Computed values

rigid-ion Morse (force field) gives SnTiSrBaO₆ (space group Pmmm, #47) (remark: doubtful: the cell and its end members may not have kept one structure) an excess enthalpy over a mechanical mixture of P4/mmm Ba₂TiSnO₆ and P4/mmm Sr₂TiSnO₆ of 1.851 meV/atom.